Simulation summary

According to DFT (PBEsol), TaW₆ (101̄0) (R3̄, rhombohedral) (slab thickness = 10.3 Å) has a work function of 4.61 eV.

At the r2SCAN+rVV10 level, TiCoNiZn (100) (I4̄m2, tetragonal) (slab thickness = 7.7 Å) shows a work function of 4.49 eV.

According to DFT (r2SCAN), Nb₅IrRh₄ (101) (P4/mmm, tetragonal) (slab thickness = 8.4 Å) has a work function of 4.11 eV.

In experiments on V (Im-3m), the work function is 4.3 eV (bulk). At the DFT (LDA) level, the (001) surface of V (Pm-3n) (4.1 Å film) shows a work function of 4.56 eV.

According to hybrid DFT (HSE06), Ti₂Nb₃N₅ (001) (C2/m, monoclinic) (slab thickness = 14.5 Å) has a work function of 3.13 eV.

At the DFT (PBEsol) level, B₃P₂As (112̄0) (P3m1, trigonal) (slab thickness = 4.9 Å) shows a work function of 5.73 eV.

At the DFT (r2SCAN) level, a (100) film of LaPtAuAl₂ (~9 Å thick, indexed on the ordered crystal's axes, outermost Al replaced by Mg) shows a work function of 3.64 eV.

According to DFT (LDA), a sheet of NbMo2S5Se (Cm) (1 layer) (remark: doubtful) has a work function of 5.97 eV.